DFT results

Calculations on Zr2TiNbSb2 (Immm) with DFT-r2SCAN yield a heat of formation of -0.7 eV per atom.
With DFT-r2SCAN, we obtain for Ca3MnN3 (Cmcm, No. 63) a calculated density of 3.39 g/cc, an energy above the convex hull of competing phases of -48 meV per atom and a crystal binding energy relative to isolated atoms of 4.45 eV per atom.
With PBEsol+DMFT at 600 K with a fixed double counting, paramagnetic, we obtain for ZrTi5V2Mn4C2 (I-4m2) (double counting: fixed, bands: pbesol, kelvin: 600) a charge gap of the paramagnetic DMFT solution of 0.0 eV, a m*/m_DFT from DMFT of 1.67, an electronic specific heat coefficient γ per formula unit from dynamical mean-field theory of 68.3 mJ/(mol K²), a largest long-lived local moment along one axis in paramagnetic DMFT of 1.04 μB and a largest single-axis instantaneous local moment from dynamical mean-field theory of 2.36 μB.
Calculations on In4WO5 (P21) with DFT-r2SCAN yield a heat of formation of -1.5 eV per atom.